When indium gallium phosphide (InGa6P7) (space group I-4m2) (biaxially strained by +2% in the (110) plane) is calculated with GFN1-xTB (tight binding), the total energy per atom referenced to zero strain is 5.836 meV/atom and the average in-plane stress (tensile positive) is 1.999 GPa.